## rutile TiO2 (space group P42/mnm), Ir on Ti's site, net spin 0 μB at charge -1 and 1 μB at charge -2
HISS results
remark: depends on the cell's size
offset ΔQ of the potential energy curve minima for charge states -1 and -2: 1.42 amu^½ Å
largest single-atom relaxation between charge states -1 and -2: 0.12 angstrom

## monoclinic Ga2O3, point defect P_O, O site with Ga coordination number 3 and average bond distance 1.87 Å, supercell moment 1 μB for charge +2, 0 μB for charge +1, metastable atomic arrangement for charge +2
DD-r²SCAN results
remark: one charge is never the lowest (negative U)
offset ΔQ of the potential energy curve minima for charge states +2 and +1: 2.60 amu^½ Å
largest single-atom relaxation between charge states +2 and +1: 0.18 angstrom

## InGaZnO4 (space group P2/m), Al on Ga's site next to Li on Zn's site, with its cations ordered, net spin 1 μB at charge 0 and 0 μB at charge -1
DFT (r2SCAN) results
remark: the pair isn't bound at some charges; depends on the cell's size
offset ΔQ of the potential energy curve minima for charge states 0 and -1: 0.58 amu^½ Å
largest single-atom relaxation between charge states 0 and -1: 0.04 angstrom

## wurtzite BeO (space group No. 186), point defect V_O, net spin moment: 1 μB for charge -1, 0 μB for charge -2
DFT (r2SCAN) results
remark: one charge is never the lowest (negative U)
offset ΔQ of the potential energy curve minima for charge states -1 and -2: 3.30 amu^½ Å
largest single-atom relaxation between charge states -1 and -2: 0.58 angstrom

## quartz (SiO2) (space group No. 154), (V_O + C_Si) complex, net spin moment: 1 μB for charge -1, 0 μB for charge -2
DFT (r2SCAN) results
remark: it has rearranged away from the named sites; one charge would lose its carrier to a band
offset ΔQ of the potential energy curve minima for charge states -1 and -2: 3.73 amu^½ Å
largest single-atom relaxation between charge states -1 and -2: 0.35 angstrom

## N on O's site near the interface of amorphous Al2O3 on amorphous InGaZnO4, 2.7 Å into the amorphous InGaZnO4 from interface 2, at a site bonded to 1 Ga + 2 In + 1 Zn
hybrid DFT (HSE06) results
remark: one site in one model; one charge is only metastable; the glass itself may hold the carrier; the defect moves or rebonds away from this site; a nearby site is lower; a lower state of another sort isn't counted; includes a wider rearrangement of the stack; not converged with the cell's size; an unsure charge correction; this method missed its lab check; includes rebonding
total mass-weighted displacement, +4/+3: 24.8 amu^½ Å

## cubic In2O3, point defect Tc_In, In site, CN = 6 (O), d_avg = 2.19 Å, M = 1 μB (q = +3), 2 μB (q = +2)
HISS results
offset ΔQ of the potential energy curve minima for charge states +3 and +2: 2.43 amu^½ Å
largest single-atom relaxation between charge states +3 and +2: 0.19 angstrom

## diamond cubic Si (space group No. 227), (Ga_Si + Au_Si) complex, net spin moment: 1 μB for charge +1, 2 μB for charge 0
HISS results
remark: the spin is unsure
offset ΔQ of the potential energy curve minima for charge states +1 and 0: 1.87 amu^½ Å
largest single-atom relaxation between charge states +1 and 0: 0.10 angstrom

## zincblende InP (space group No. 216), point defect As_In, net spin moment: 0 μB for charge +2, 1 μB for charge +1
DFT (r2SCAN) results
offset ΔQ of the potential energy curve minima for charge states +2 and +1: 1.81 amu^½ Å
largest single-atom relaxation between charge states +2 and +1: 0.10 angstrom

## wurtzite GaN, (V_N + Mg_Ga) complex, net spin moment: 1 μB for charge +1, 0 μB for charge 0
DD-r²SCAN results
remark: one charge is never the lowest (negative U)
offset ΔQ of the potential energy curve minima for charge states +1 and 0: 3.61 amu^½ Å
largest single-atom relaxation between charge states +1 and 0: 0.26 angstrom

## hexagonal La2O3 (space group No. 164), point defect Co_La, net spin moment: 4 μB for charge 0, 3 μB for charge -1
DD-r²SCAN results
offset ΔQ of the potential energy curve minima for charge states 0 and -1: 2.33 amu^½ Å
largest single-atom relaxation between charge states 0 and -1: 0.16 angstrom

## diamond (C), point defect W_C, net spin moment: 2 μB for charge 0, 1 μB for charge -1
DFT (r2SCAN) results
offset ΔQ of the potential energy curve minima for charge states 0 and -1: 0.19 amu^½ Å
largest single-atom relaxation between charge states 0 and -1: 0.01 angstrom

## wurtzite AlN, (V_Al + C_N) complex, net spin moment: 1 μB for charge -1, 0 μB for charge -2
HISS results
remark: one charge is never the lowest (negative U)
offset ΔQ of the potential energy curve minima for charge states -1 and -2: 1.21 amu^½ Å
largest single-atom relaxation between charge states -1 and -2: 0.14 angstrom

## zincblende ZnS, point defect V_S, net spin moment: 0 μB for charge +2, 1 μB for charge +1
DD-r²SCAN results
remark: one charge is never the lowest (negative U)
offset ΔQ of the potential energy curve minima for charge states +2 and +1: 7.25 amu^½ Å
largest single-atom relaxation between charge states +2 and +1: 0.44 angstrom

## β-Si3N4, (H_i + Ti_Si) complex, M_tot = 1 μ_B at q = 0, M_tot = 0 μ_B at q = -1, metastable state at q = -1
DD-r²SCAN results
remark: a lower electronic state was found
offset ΔQ of the potential energy curve minima for charge states 0 and -1: 1.98 amu^½ Å
largest single-atom relaxation between charge states 0 and -1: 0.20 angstrom

## N on O's site near the interface of amorphous HfO2 on amorphous InGaZn4O7, 1.9 Å into the amorphous InGaZn4O7 from interface 2, at a site bonded to 1 Ga + 1 In + 2 Zn
hybrid DFT (HSE06) results
remark: one site in one model; one charge is only metastable; the glass itself may hold the carrier; includes a wider rearrangement of the stack; not converged with the cell's size; this method missed its lab check; includes rebonding
total mass-weighted displacement, +3/+2: 22.2 amu^½ Å

## 3C-GaP, point defect Ge_P, net spin moment: 1 μB for charge 0, 0 μB for charge -1
DD-r²SCAN results
offset ΔQ of the potential energy curve minima for charge states 0 and -1: 1.47 amu^½ Å
largest single-atom relaxation between charge states 0 and -1: 0.08 angstrom

## m-HfO2, (Ti_Hf + F_O) complex, O site with Hf coordination number 3 and average bond distance 2.08 Å, supercell moment 0 μB for charge +1, 1 μB for charge 0, metastable atomic arrangement for charge 0
DFT (r2SCAN) results
offset ΔQ of the potential energy curve minima for charge states +1 and 0: 1.70 amu^½ Å
largest single-atom relaxation between charge states +1 and 0: 0.13 angstrom

## O_i near the a-HfO2/a-InGa3Zn2O8 interface, d = 1.1 Å into a-InGa3Zn2O8 (interface 1), coordination 1 Hf + 1 O for charge +2 and 1 Ga + 1 Hf + 1 In for charge -2
hybrid DFT (HSE06) results
remark: one site in one model; a metastable level; the glass itself may hold the carrier; includes a wider rearrangement of the stack; not converged with the cell's size; this method missed its lab check; includes rebonding
total mass-weighted displacement, 0/-1: 25.5 amu^½ Å

## zircon-type HfSiO4, vanadium substitutional on Hf, net spin moment: 0 μB for charge +1, 1 μB for charge 0
DFT (r2SCAN) results
offset ΔQ of the potential energy curve minima for charge states +1 and 0: 1.60 amu^½ Å
largest single-atom relaxation between charge states +1 and 0: 0.09 angstrom

## interstitial H near the interface of HfO2 on GaN(0001), 5.1 Å into the GaN from interface 2, the N face, (000-1), of GaN against HfO2, bonded to 1 N at charge +1, bonded to 3 Ga at charge -1
hybrid DFT (HSE06) results
remark: one site in one model; this method missed its lab check; includes rebonding
total mass-weighted displacement, +1/-1: 12.2 amu^½ Å

## m-ZrO2, point defect La_Zr, net spin moment: 2 μB for charge +1, 1 μB for charge 0
hybrid DFT (HSE06) results
remark: the same atoms are lower as another defect
offset ΔQ of the potential energy curve minima for charge states +1 and 0: 2.60 amu^½ Å
largest single-atom relaxation between charge states +1 and 0: 0.37 angstrom

## 4H-SiC (space group No. 186), (H_i + V_C) complex, C site with quasi-cubic stacking, spin magnetic moments of 1 μB in the +2 charge state and 0 μB in the +1 charge state, with the +2 state in a metastable atomic configuration
DFT (r2SCAN) results
remark: one charge is never the lowest (negative U)
offset ΔQ of the potential energy curve minima for charge states +2 and +1: 1.89 amu^½ Å
largest single-atom relaxation between charge states +2 and +1: 0.30 angstrom

## ordered Hf0.5Zr0.5O2 (space group No. 7), point defect N_O, O site, 2 Hf + 2 Zr neighbours at a mean 2.19 Å, net moment 1 μB at charge 0 and 0 μB at charge -1, metastable form at charge 0
hybrid DFT (HSE06) results
remark: one charge is never the lowest (negative U)
offset ΔQ of the potential energy curve minima for charge states 0 and -1: 3.00 amu^½ Å
largest single-atom relaxation between charge states 0 and -1: 0.13 angstrom

## S_O near the interface of monolayer MoS2 capped with amorphous HfO2, interface 1, depth 6.0 Å into a-HfO2, 3 hafnium neighbors
HSE06+D3(BJ) results
remark: one site in one model; a metastable level; this method missed its lab check; includes rebonding
total mass-weighted displacement, +2/+1: 16.3 amu^½ Å

## zincblende AlAs, point defect V_Al, M_tot = 2 μ_B at q = +1, M_tot = 3 μ_B at q = 0, metastable state at q = +1
DD-r²SCAN results
remark: the same atoms are lower as another defect; may be a broken-symmetry spin state; the spin is unsure
offset ΔQ of the potential energy curve minima for charge states +1 and 0: 3.53 amu^½ Å
largest single-atom relaxation between charge states +1 and 0: 0.20 angstrom

## alpha-quartz GeO2 (space group P3121), P on Ge's site, net spin 1 μB at charge 0 and 0 μB at charge -1
HISS results
remark: one charge is never the lowest (negative U)
offset ΔQ of the potential energy curve minima for charge states 0 and -1: 3.73 amu^½ Å
largest single-atom relaxation between charge states 0 and -1: 0.31 angstrom

## near-interface Si vacancy at SiO2 on Si(001) (model 3), depth 0.5 Å in Si (interface 1), site coordinated by 4 Si
hybrid DFT (HSE06) results
remark: one site in one model; one charge is only metastable; includes a wider rearrangement of the stack; its rebonding leaves an atom further out short of a bond; this method missed its lab check; includes rebonding
total mass-weighted displacement, -1/-2: 14.1 amu^½ Å

## zinc-blende GaSb (space group F-43m), Sb on Ga's site, net spin 0 μB at charge +2 and 1 μB at charge +1
HISS results
offset ΔQ of the potential energy curve minima for charge states +2 and +1: 1.97 amu^½ Å
largest single-atom relaxation between charge states +2 and +1: 0.08 angstrom

## θ-Al2O3 (space group C2/m), vacancy of Al, on the Al site with 4 O neighbours at a mean 1.77 Å, net spin 2 μB at charge -1 and 1 μB at charge -2, in a metastable form at charge -2
DD-r²SCAN results
offset ΔQ of the potential energy curve minima for charge states -1 and -2: 1.57 amu^½ Å
largest single-atom relaxation between charge states -1 and -2: 0.16 angstrom

## O-site N near the a-Al2O3/a-In3GaZn2O8 interface, site with 2 Ga and 1 Zn neighbors in amorphous In3GaZn2O8, 2.4 Å away from interface 1
hybrid DFT (HSE06) results
remark: one site in one model; a metastable level; the glass itself may hold the carrier; includes a wider rearrangement of the stack; not converged with the cell's size; this method missed its lab check; includes rebonding
total mass-weighted displacement, +3/+2: 24.0 amu^½ Å

## BN (space group F-43m), C on B's site, net spin 0 μB at charge +1 and 1 μB at charge 0
hybrid DFT (HSE06) results
remark: one charge is never the lowest (negative U)
offset ΔQ of the potential energy curve minima for charge states +1 and 0: 1.64 amu^½ Å
largest single-atom relaxation between charge states +1 and 0: 0.31 angstrom